| Compound | Symmetry | Method | Remark | Result |
|---|---|---|---|---|
| AlGaLi2Se2Te2 | P1 | PET-OMat-S (machine-learned potential) | - | shear modulus (Hill average) 15.26 GPa; Young's modulus (Hill average) 39.27 GPa; highest zone-centre vibration of the computed cell 346.2 cm⁻¹; energy of mixing from Li2AlGaTe4 and Li2AlGaSe4 in the Pc structure 12.81 meV/atom; Poisson's ratio (Hill average) 0.287; longitudinal speed of sound in a polycrystal 3.567 km/s |
| AlCuHg2Se4 | I-4 | MACE-MPA-0 (machine-learned potential) | - | shear modulus (Hill average) 17.35 GPa; Young's modulus (Hill average) 46.52 GPa; elastic constant C11 64.14 GPa; elastic constant C12 43.20 GPa; elastic constant C13 42.21 GPa; elastic constant C33 55.36 GPa |
| Ca2V2O7 (calcium pyrovanadate) | C2/m | HSE | - | shear modulus (Hill average) 33.50 GPa; Young's modulus (Hill average) 87.92 GPa; Poisson's ratio (Hill average) 0.312; longitudinal speed of sound in a polycrystal 6.393 km/s; transverse speed of sound in a polycrystal 3.340 km/s; elastic Debye temperature 453.3 K |
| Co2Cu9Sb | P-3m1 | MACE-MPA-0 (machine-learned potential) | not the ground state | shear modulus (Hill average) 42.22 GPa; Young's modulus (Hill average) 113.5 GPa; highest zone-centre vibration of the computed cell 242.5 cm⁻¹; energy of mixing from Cu3Sb and Cu3Co in the Pm-3m structure 46.86 meV/atom; Poisson's ratio (Hill average) 0.344; longitudinal speed of sound in a polycrystal 4.493 km/s |
| CdHgSe8Zn6 | Cm | Stillinger-Weber (force field) | - | shear modulus (Hill average) 27.34 GPa; Young's modulus (Hill average) 71.53 GPa; highest zone-centre vibration of the computed cell 328.9 cm⁻¹; Poisson's ratio (Hill average) 0.308; longitudinal speed of sound in a polycrystal 4.128 km/s; transverse speed of sound in a polycrystal 2.173 km/s |
| Hg3STe2 | Imm2 | PET-MAD-S 1.6 (machine-learned potential) | - | shear modulus (Hill average) 12.92 GPa; Young's modulus (Hill average) 35.22 GPa; Poisson's ratio (Hill average) 0.363; longitudinal speed of sound in a polycrystal 2.802 km/s; transverse speed of sound in a polycrystal 1.299 km/s; elastic Debye temperature 137.0 K |
| rock-salt yttrium monobismuthide | Fm-3m | r²SCAN | - | shear modulus (Hill average) 36.38 GPa; Young's modulus (Hill average) 90.32 GPa; elastic constant C11 138.0 GPa; elastic constant C12 18.30 GPa; elastic constant C44 25.77 GPa; Poisson's ratio (Hill average) 0.241 |
| Br4Cs3F4Rb | Amm2 | HSE | - | shear modulus (Hill average) 6.42 GPa; Young's modulus (Hill average) 17.10 GPa; energy of mixing from RbBrF and CsBrF in the I4/mmm structure 4.100 meV/atom; Poisson's ratio (Hill average) 0.332; longitudinal speed of sound in a polycrystal 2.540 km/s; transverse speed of sound in a polycrystal 1.275 km/s |